Calculated properties

Task: estimate the DFT-PBEsol result for hexagonal GaIn2AlO6 in P-6m2, No. 187.
Answer: lowest zone-centre optic mode frequency (negative when imaginary) 87.22 1/cm, average electronic part of the relative permittivity 4.289, κL along the c axis at room temperature 17.38 W/m·K, n_avg (long-wavelength limit, mean over directions) 2.071 and birefringence Δn (ne − no) -0.027

Task: estimate the DSH result for trigonal Zr3SSe5 in P3m1, No. 156.
Answer: calculated Eg^dir 1.874 eV

Task: estimate the rVV10 result for trigonal Mo4STe7 in P3m1, No. 156 (uniaxially strained by -3% along [0001]) (remark: without LO-TO splitting).
Answer: maximum zone-center phonon frequency (no LO-TO splitting) 344 1/cm

Q: What does HISS+SOC give for Nb4AlC2As in P-6m2?
A: The D(E) averaged from about 0.2 eV below to about 0.2 eV above EF is 0.296 states/eV per atom.

Q: What does DFT-HSE06 give for cubic RhPdMnHf in F-43m, No. 216?
A: The lowest zone-centre optic mode frequency (negative when imaginary) is 126.2 1/cm.

Task: estimate the DFT-PBEsol result for monoclinic Ag2KSbSe3S in Cm, No. 8 (remark: doubtful).
Answer: average electronic part of the relative permittivity 9.793 and n_avg (long-wavelength limit, mean over directions) 3.129

Task: estimate the DFT-r2SCAN result for CaMg3Se4 in Cm (at 3 GPa).
Answer: cell parameter a 13.71 Å, unit-cell parameter b 4.456 Å, c-axis length 8.070 Å, ρ 3.576 g cm⁻³, mean nearest-neighbor separation 2.600 Å and shortest Mg–X distance (X in the first shell) 2.507 Å

Q: What does DFT-r2SCAN give for Ba4N2HBr in R-3m (-1.5% biaxial strain in the (0001) plane)?
A: The calculated VBM–CBM gap is 1.35 eV.

Task: estimate the DFT-HSE06 result for tetragonal PtSr2H4 in I4/mmm, No. 139.
Answer: calculated Eg^dir 1.856 eV

Q: What does DFT-PBEsol give for tetragonal WCdBa2O6 in I4/m, No. 87 (remark: doubtful)?
A: The hole effective mass mh* harmonically averaged over directions is 0.824 m_0.

Task: estimate the DFT-HSE06 result for monoclinic RhV4 in C2/m, No. 12.
Answer: lowest zone-centre optic mode frequency (negative when imaginary) 151.3 1/cm

Q: What does DFT-r2SCAN give for BaLu2As2 in I4/mmm (on the lattice of BaSc2As2)?
A: The basal-plane resistivity due to electron-phonon scattering at room temperature is 71.85 uOhm cm, the c-axis ρe-ph at room temperature is 66.48 uOhm cm, the total EPC strength λ is 0.556 and the electronic mean free path at room temperature is 2.834 nm.

Task: estimate the GFN1-xTB (tight binding) result for Nb3SnS7Se in P3m1 (remark: doubtful: it relaxed to a cell whose proportions differ from the given one's by over 8%).
Answer: volume per atom 16.6 Å3/atom

Q: What does DFT-r2SCAN give for orthorhombic MoTa2B4 in Immm, No. 71?
A: The heat of formation is -0.64 eV per atom.

Task: estimate the DFT-HSE06 result for tetragonal AuTiZr2 in P4/mmm, No. 123.
Answer: lowest zone-centre optic mode frequency (negative when imaginary) 90.89 1/cm

Q: What does DFT-r2SCAN give for TaRu3 in I4/mmm?
A: The D(E) averaged from about 0.2 eV below to about 0.2 eV above EF is 0.970 states/eV per atom, the average Fermi velocity is 4.720 10⁵ m/s, the direction-averaged Drude plasma frequency is 6.927 eV, the in-plane Drude plasma frequency is 6.896 eV, the free-carrier plasma energy in the c direction is 6.989 eV and the (ρλ)_avg over directions is 5.880 10⁻¹⁶ Ω m².